Crystal	Case	Theory	Remark	Thermochemical threshold at 0 K [eV]
gas-phase DEA reaction MoFCl2 + e⁻ → MoCl2⁻ + F	-	B2GP-PLYP-D3(BJ)//ωB97X-D3(BJ)	not checked against measurements	2.86
the gas-phase dissociative electron attachment e⁻ + Rh(MeCp)(C2H4)2 → Rh(C2H4)2 + MeCp⁻	-	ωB97M-V//ωB97X-D3(BJ)	not checked against measurements	1.71
Ru(OAc)2 + rearranged OAc⁺ + 2e⁻ channel in the electron ionization of gas-phase Ru(OAc)3	-	B2GP-PLYP-D3(BJ)//ωB97X-D3(BJ)	not checked against measurements	10.90
the gas-phase ion-pair formation e⁻ + CHF2OCH3 → CH3OCHF⁺ + F⁻ + e⁻	parent molecule: difluoromethyl methyl ether	ωB97M-V//ωB97X-D3(BJ)	not checked against measurements	8.77
ionizing electron–TiF3(NH3) collision in the gas phase that yields the TiF3 cation, a neutral NH3 fragment and 2 free electrons	-	B2GP-PLYP-D3(BJ)//ωB97X-D3(BJ)	not checked against measurements	10.40
the gas-phase dissociative electron attachment e⁻ + La(iPrCp)2 → La(iPrCp) + iPrCp⁻	-	r2SCAN-D4//ωB97X-D3(BJ)	not checked against measurements; a ground state's spin is unsure	2.40
the gas-phase dissociative ionization e⁻ + Ni(CO)(N2) → Ni(CO) + N2⁺ + 2 e⁻	-	r2SCAN-D4//ωB97X-D3(BJ)	not checked against measurements	17.02
gas-phase dissociative electron attachment e⁻ + Mn(MeCp)(CO)2 → Mn(MeCp)(CO)⁻ + CO	-	ωB97M-V//ωB97X-D3(BJ)	not checked against measurements; a ground state's spin is unsure; spin-contaminated	0.49
the gas-phase dissociative electron attachment e⁻ + CH2CN → CN + CH2⁻	parent molecule: cyanomethyl radical	B2GP-PLYP-D3(BJ)//ωB97X-D3(BJ)	not checked against measurements	5.45
the gas-phase dissociative ionization e⁻ + GeCl2I2 → GeCl2I⁺ + I + 2 e⁻	-	CCSD(T)//ωB97X-D3(BJ)	not checked against measurements	10.51
TaO2⁻ formation through loss of neutral OH in DEA to gaseous TaO2(OH)	-	B2GP-PLYP-D3(BJ)//ωB97X-D3(BJ)	not checked against measurements	2.75
gas-phase dissociative electron attachment e⁻ + SbEt2 → SbEt⁻ + C2H5	-	CCSD(T)//ωB97X-D3(BJ)	not checked against measurements	1.03
ionizing electron–Ru(CO)2(PF3) collision in the gas phase that yields the Ru(CO)2 cation, a neutral PF3 fragment and 2 free electrons	-	r2SCAN-D4//ωB97X-D3(BJ)	not checked against measurements	9.33
electron-induced heterolytic cleavage SbI3 → SbI2⁺ + I⁻ in the gas phase	-	CCSD(T)//ωB97X-D3(BJ)	not checked against measurements	6.78
gas-phase dissociative ionization e⁻ + WCl5(PMe3) → WCl4(PMe3)⁺ + Cl + 2 e⁻	-	r2SCAN-D4//ωB97X-D3(BJ)	not checked against measurements	10.02
gas-phase ion-pair formation e⁻ + ZnMeF → ZnMe⁺ + F⁻ + e⁻	-	ωB97M-V//ωB97X-D3(BJ)	not checked against measurements	9.44
electron-induced ion-pair dissociation of gaseous Mo(C6H6)(CO) into CO⁺ and Mo(C6H6)⁻	-	B2GP-PLYP-D3(BJ)//ωB97X-D3(BJ)	not checked against measurements	15.61
electron-induced heterolytic cleavage IrCl2(OH) → IrCl(OH)⁺ + Cl⁻ in the gas phase	-	CCSD(T)//ωB97X-D3(BJ)	not checked against measurements; a ground state's spin is unsure	8.56
the gas-phase dissociative electron attachment e⁻ + BCl2(OMe) → BCl(OMe)⁻ + Cl	-	CCSD(T)//ωB97X-D3(BJ)	not checked against measurements	4.15
gas-phase EI fragmentation CH3CF=CH2 + e⁻ → [CH3CCH2]⁺ + F + 2e⁻	parent molecule: 2-fluoropropene	CCSD(T)//ωB97X-D3(BJ)	-	12.87
the gas-phase dissociative electron attachment e⁻ + SnFCl3 → SnFCl2⁻ + Cl	-	r2SCAN-D4//ωB97X-D3(BJ)	not checked against measurements	-0.49
gas-phase dissociative ionization e⁻ + SiH2(OMe2) → SiH(OMe2) + H⁺ + 2 e⁻	-	CCSD(T)//ωB97X-D3(BJ)	not checked against measurements	16.91
the gas-phase dissociative ionization e⁻ + TiCl3(NHMe) → TiCl2(NHMe)⁺ + Cl + 2 e⁻	-	CCSD(T)//ωB97X-D3(BJ)	not checked against measurements; some of this molecule's thresholds have a large triples correction	11.91
ionizing electron–SiF2(NiPr2) collision in the gas phase that yields the SiF2 cation, a neutral NiPr2 fragment and 2 free electrons	-	PBE0-D3(BJ)//ωB97X-D3(BJ)	not checked against measurements	12.69